Simulation summary

Formula, Symmetry, Case, Functional, Theoretical energy of the absorption threshold above the fundamental gap [eV], Refractive index at a wavelength of 589 nm, Δn(589 nm)
K2ZnTe2, "Ibam, #72", "gap: G0W0, wavelength: 589, thickness: 500", "an independent-particle absorption spectrum (r2SCAN+rVV10, shifted to G0W0's gap)", 0.33, 2.20, 0.117
AgZn2InTe4, "I-42m, #121", "gap: HSE06, wavelength: 589, thickness: 500", "an independent-particle absorption spectrum (r2SCAN+rVV10, shifted to HSE06's gap)", 0.06, 3.30, 0.034
Ba2CdS3, "Pnma, #62", "gap: G0W0, wavelength: 589, thickness: 500", "an independent-particle absorption spectrum (r2SCAN, shifted to G0W0's gap)", 0.16, 2.25, 0.034
CaVO2, "R-3m, #166", "gap: HSE06, wavelength: 589, thickness: 500", "an independent-particle absorption spectrum (r2SCAN+U, shifted to HSE06's gap)", 0.08, 2.21, 0.104
Li2B2Se5, "Cmcm, #63", "gap: HSE06, wavelength: 589, thickness: 500", "an independent-particle absorption spectrum (r2SCAN, shifted to HSE06's gap)", 0.35, 2.42, 0.572
Mg3WN4, "Pmn2_1, #31", "gap: G0W0, wavelength: 589, thickness: 500", "an independent-particle absorption spectrum (r2SCAN, shifted to G0W0's gap)", 0.22, 2.19, 0.032
LiZnP, F-43m, "gap: HSE06, wavelength: 589, thickness: 500", "an independent-particle absorption spectrum (r2SCAN, shifted to HSE06's gap)", 0.73, 3.18, 0.000
BaZnOS (barium zinc oxysulfide), "Cmcm, #63", "gap: HSE06, wavelength: 589, thickness: 500", "an independent-particle absorption spectrum (r2SCAN, shifted to HSE06's gap)", 0.63, 2.21, 0.176